{"formula": "NaCl-type DySe", "xc": "PBEsol+SOC", "mean density of states in a window of roughly ±0.2 eV centred on EF [states/eV per atom]": 3.353, "maximum spin magnetic moment on a single atom [μB]": 4.319, "largest single-atom μ_orb (magnitude) [μB]": 3.087}
{"formula": "MnCuTlSe₂", "sg": "No. 119", "case": "neutral Se vacancy, 25 atoms per supercell", "xc": "r2SCAN", "remark": "not the ground state", "mean outward displacement of first-shell atoms from the defect site [Å]": -0.190, "displacement d_max of the most displaced host atom [Å]": 0.400}
{"formula": "PdIr₂Cr", "sg": "No. 166", "case": "(11-20) surface plane, 13.4 Å thick", "xc": "vdW-DF-C09", "work function φ [eV]": 4.7}
{"formula": "Rh₄BaSO₇", "sg": "No. 8", "case": "short dopant–dopant distance", "xc": "r2SCAN", "remark": "doubtful: the cells may differ in a second way, such as a distortion that only some of them made, so their differences needn't come from the stated change", "binding energy Eb of the defect pair (negative for attraction) [eV]": 0.012}
{"formula": "Nb12Ga6BC5", "sg": "P-31m", "xc": "optB86b-vdW", "mean density of states in a window of roughly ±0.4 eV centred on EF [states/eV per atom]": 0.404}
{"formula": "Pd₃S", "sg": "No. 63", "case": "substitutional Cd impurity at the Pd site (10-fold site), sublattice concentration 1/24", "xc": "HSE03", "mean density of states in a window of roughly ±0.4 eV centred on EF [states/eV per atom]": 0.358}
{"formula": "PdNiP", "sg": "P4/nmm", "xc": "MACE-MPA-0 (machine-learned potential)", "remark": "doubtful: the cell is unstable against strain in DFT", "bulk modulus K [GPa]": 141}
{"formula": "Zn₂Au₄YMg", "case": "thin (11-20)-oriented layer, about 9 Å thick, with cadmium in place of the outermost gold", "xc": "r2SCAN", "work function φ [eV]": 4.1}